First-principles data

Within HSE06 with r2SCAN's spin-orbit shift, a WTeSe/PtTe2 heterobilayer is found to have a calculated energy gap of the bottom layer of 0.646 eV and a calculated energy gap of the top layer of 1.49 eV.
The (211) surface of face-centered cubic cobalt was studied in r²SCAN, where its surface energy per unit area equals 2.69 J/m^2. In the lab, Co (Fm-3m) shows a mean surface energy of 2.282 J/m² (high temperature, near melting point).
Within r2SCAN+rVV10 with HSE06 band edges, P4mm BaTiO3(210) on I-42d AgInTe2(110), fit 2 is found to have a VBO (film − the substrate) of -2.50 eV and a CBO (film − the substrate) of -0.00767 eV.
CoSi2 on top of InGaAs2(110) was studied in r²SCAN, where its areal energy density of the interface equals 1.49 J/m^2.
a Li2Se(110)/Y3Al5O12(110) stack was studied in r2SCAN+rVV10 with HSE06 band edges, where its VBO (film − the substrate) equals 2.36 eV and its CBO (film − the substrate) equals -0.212 eV.
Within r2SCAN+rVV10, Fm-3m Pt(111) on Pm-3m PrCd(111) is found to have a work of separation (WoS) of 3.90 J/m^2, a closest atomic contact across the interface of 2.79 Å and a work function of the film minus that of the substrate of 3.22 eV.
Within r2SCAN+rVV10 with HSE06 band edges, the PdCu3(110)/NaInS2(10-14) interface (remark: this method failed a lab check: a barrier's change between two metals on one substrate) is found to have a Schottky barrier height for electrons of 0.517 eV and a Schottky barrier height for holes of 2.29 eV.
Within r2SCAN+rVV10, BaCu2O2(100)/SrCu2O2(100) is found to have a work of separation (WoS) of 1.70 J/m^2, a closest atomic contact across the interface of 1.83 Å and an interfacial dipole energy of -0.724 eV.